DFT results

When a neutral Zr-site vacancy (V<sub>Zr</sub>) in trigonal N<sub>3</sub>Ti<sub>2</sub>Zr (space group P-3m1) (24-atom supercell, elemental reference states) is calculated with LAK (remark: doubtful: it includes the strain energy of another functional's geometry), the ΔE<sub>f</sub> is 1.29 eV.

When a neutral Te-on-Se antisite (Te<sub>Se</sub>) in a sheet of HfSeTe (36-atom supercell, elemental reference states) is calculated with PET-MAD-S 1.6 (machine-learned potential), the ΔE<sub>f</sub> is 0.77 eV.

We ran DFT-r2SCAN on neutral O in an interstitial position (O<sub>i</sub>) in hexagonal B<sub>3</sub>Re<sub>7</sub> (space group P6<sub>3</sub>mc) (supercell size: 40 atoms, chemical potential limit: Re-rich) (remark: doubtful) and found that its ΔE<sub>f</sub> is 1.68 eV.

When a neutral Ge-on-Si antisite (Ge<sub>Si</sub>) (site 2 of 3) in monoclinic ordered Ge<sub>0.7</sub>Si<sub>0.3</sub> (space group Cm) (supercell size: 30 atoms, chemical potential limit: Si-rich) is calculated with DFT (LDA) (remark: doubtful: it includes the strain energy of another functional's geometry), the ΔE<sub>f</sub> is -0.10 eV.

When a neutral Bi-site vacancy (V<sub>Bi</sub>) in tetragonal Bi<sub>2</sub>Pt (space group I4/mmm) (supercell size: 27 atoms, chemical potential limit: Bi-rich) is calculated with DFT-PBEsol (remark: doubtful), the ΔE<sub>f</sub> is 0.39 eV.

When a neutral O-site vacancy (V<sub>O</sub>) (next to 1 Al and 3 Zn) in rhombohedral AlO<sub>4</sub>ScZn (space group R3m) (28-atom supercell, -3% in-plane biaxial strain, (0001)-oriented in the ordered crystal's frame, pure-element reservoirs) is calculated with r2SCAN+D3(BJ)-ATM, the ΔE<sub>f</sub> is 4.30 eV.

When a neutral Au-site vacancy (V<sub>Au</sub>) in hexagonal AuO<sub>2</sub>Y (space group P6<sub>3</sub>/mmc) (-1.5% biaxial (0001) strain, 32-atom supercell, elemental reference states) is calculated with RPBE (remark: doubtful: it includes the strain energy of another functional's geometry), the ΔE<sub>f</sub> is 0.91 eV.

We ran PBE+D4 on a neutral Sb vacancy in LiSbSe2 (space group R-3m) (28-atom cell, from the pure elements) and found that its ΔE<sub>f</sub> is 2.10 eV.

We ran DFT (LDA) on a neutral Zr vacancy in ZrNi4Zn (space group F-43m) (24-atom cell, from the pure elements) (remark: doubtful: it includes the strain energy of another functional's geometry) and found that its ΔE<sub>f</sub> is 4.43 eV.

We ran MACE-MPA-0 (machine-learned potential) on a neutral Te-site vacancy (V<sub>Te</sub>) in α-GeTe (space group R3m) (supercell size: 32 atoms, chemical potential limit: Te-rich) and found that its ΔE<sub>f</sub> is 1.96 eV.

We ran DFT-PBE on the neutral Cs self-interstitial (Cs<sub>i</sub>) in trigonal Cs<sub>2</sub>F<sub>6</sub>Nb (space group P-3m1) (27-atom supercell, elemental reference states) (remark: doubtful) and found that its ΔE<sub>f</sub> is 2.09 eV.

When a neutral Al-site vacancy (V<sub>Al</sub>) in rhombohedral ordered CuIn<sub>0.5</sub>Al<sub>0.5</sub>O<sub>2</sub> (space group R-3m) (32-atom supercell, elemental reference states) is calculated with SevenNet-0 (machine-learned potential), the ΔE<sub>f</sub> is 8.21 eV.

When a neutral P vacancy in B6P (space group R-3m) (28-atom cell, P-rich) is calculated with DFT-PBEsol (remark: doubtful: it includes the strain energy of another functional's geometry), the ΔE<sub>f</sub> is 6.59 eV.

We ran MACE-MPA-0 (machine-learned potential) on a neutral S-on-W antisite (S<sub>W</sub>) in trigonal NbS<sub>2</sub>Se<sub>2</sub>W (space group P3m1) (24-atom supercell, elemental reference states) (remark: doubtful: it includes the strain energy of another functional's geometry) and found that its ΔE<sub>f</sub> is 4.68 eV.

We ran DFT (LDA) on a neutral S-on-Mo antisite (next to 5 S and 1 Se) in W2Mo2S5Se3 (space group Pm) (24-atom cell, from the pure elements) (remark: doubtful: it includes the strain energy of another functional's geometry) and found that its ΔE<sub>f</sub> is 5.43 eV.

When a neutral As-site vacancy (V<sub>As</sub>) in monoclinic AsCa<sub>2</sub>Mg<sub>4</sub>N<sub>3</sub> (space group Cm) (50-atom supercell, elemental reference states) is calculated with DFT-PBE, the ΔE<sub>f</sub> is 2.22 eV.

We ran DFT-PBEsol on a neutral Si-on-Ge antisite (Si<sub>Ge</sub>) (site 3 of 9) in trigonal ordered Ge<sub>0.75</sub>Si<sub>0.25</sub> (space group P3m1) (supercell size: 36 atoms, chemical potential limit: Ge-rich) and found that its ΔE<sub>f</sub> is -0.10 eV.

We ran DFT (LDA) on neutral C in an interstitial position (C<sub>i</sub>) in trigonal AlIr (space group P3m1) ((0001) biaxial strain ε = -3%, 32-atom cell, Al-rich limit) (remark: doubtful: it includes the strain energy of another functional's geometry) and found that its ΔE<sub>f</sub> is 1.40 eV.

When neutral H in an interstitial position (H<sub>i</sub>) in bcc Ta (32-atom supercell, elemental reference states) is calculated with DFT-PBE, the ΔE<sub>f</sub> is -0.34 eV.

When neutral Li in an interstitial position (Li<sub>i</sub>) in tetragonal AgNaSe (space group P4/nmm) (24-atom supercell, elemental reference states) is calculated with PET-MAD-S 1.6 (machine-learned potential), the ΔE<sub>f</sub> is -0.28 eV.

We ran MACE-MPA-0 (machine-learned potential) on a neutral Ru-site vacancy (V<sub>Ru</sub>) in rutile-type O<sub>2</sub>Ru (supercell size: 24 atoms, chemical potential limit: Ru-rich) and found that its ΔE<sub>f</sub> is 3.04 eV.

We ran DFT-PBEsol on a neutral Ge-on-Hg antisite (Ge<sub>Hg</sub>) in stannite Cu<sub>2</sub>GeHgS<sub>4</sub> (space group I-42m) (+1.5% biaxial (001) strain, 32-atom supercell, elemental reference states) and found that its ΔE<sub>f</sub> is 0.62 eV.

We ran DFT-PBE on a neutral Si-site vacancy (V<sub>Si</sub>) in orthorhombic ordered WSi<sub>0.5</sub>Ge<sub>0.5</sub> (space group Pmm2) (32-atom supercell, elemental reference states) and found that its ΔE<sub>f</sub> is 3.30 eV.

We ran MACE-MPA-0 (machine-learned potential) on a neutral Cu vacancy in HgBa2CuO4 (space group P4/mmm) (32-atom cell, from the pure elements) and found that its ΔE<sub>f</sub> is 0.93 eV.

We ran DFT-PBEsol on a neutral Ti vacancy in BaTiO3 (space group Amm2) (30-atom cell, from the pure elements) and found that its ΔE<sub>f</sub> is 14.53 eV.

When a neutral Te vacancy in Ge4SSe2Te (space group Pm) (32-atom cell, from the pure elements) is calculated with rVV10, the ΔE<sub>f</sub> is 1.57 eV.

When a neutral Ga-on-Al antisite (Ga<sub>Al</sub>) in monoclinic Al<sub>2</sub>Ga<sub>2</sub>GeO<sub>8</sub> (space group C2/m) (26-atom supercell, elemental reference states) is calculated with vdW-DF-cx (remark: doubtful: it includes the strain energy of another functional's geometry), the ΔE<sub>f</sub> is 3.23 eV.

When a neutral As-site vacancy (V<sub>As</sub>) (site 3 of 3) in monoclinic ordered Ga<sub>0.4</sub>Al<sub>0.6</sub>As<sub>0.6</sub>Sb<sub>0.4</sub> (space group Cm) (30-atom supercell, elemental reference states) is calculated with DFT-PBEsol (remark: doubtful), the ΔE<sub>f</sub> is 2.74 eV.

When neutral B in an interstitial position (B<sub>i</sub>) in orthorhombic CoNi<sub>3</sub>Si<sub>8</sub> (space group Pmmm) (24-atom supercell, elemental reference states) is calculated with DFT-PBE (remark: doubtful: it includes the strain energy of another functional's geometry), the ΔE<sub>f</sub> is 4.03 eV.

When a neutral Y-on-Zn antisite (Y<sub>Zn</sub>) in tetragonal RhY<sub>2</sub>Zn (space group P4/mmm) (32-atom supercell, elemental reference states) is calculated with DFT-PBE, the ΔE<sub>f</sub> is 2.09 eV.

When a neutral Sc-site vacancy (V<sub>Sc</sub>) (site 4 of 4) in monoclinic Al<sub>2</sub>N<sub>7</sub>Sc<sub>4</sub>Y (space group Cm) (42-atom supercell, elemental reference states) is calculated with DFT-PBE (remark: doubtful: it includes the strain energy of another functional's geometry), the ΔE<sub>f</sub> is 8.82 eV.

We ran optB88-vdW on a neutral Cu-site vacancy (V<sub>Cu</sub>) in tetragonal AgCuIn<sub>4</sub> (space group I422) (24-atom supercell, elemental reference states) (remark: doubtful: it includes the strain energy of another functional's geometry) and found that its ΔE<sub>f</sub> is 0.04 eV.